First-principles data

Task: estimate the r2SCAN+rVV10 result for a surface Ru atom (bonded to 9 Ru, and to O of the adsorbate; level with the adsorbate-free surface's top heavy atom; one of 2 alike) beside intact adsorbed acetone on bare Ru(0001) (coverage 0.99 per nm²).
Answer: shortest bond length Ru-Ru 2.57 Å, longest bond length Ru-Ru 2.78 Å and bond length Ru-O (to the adsorbate) 2.20 Å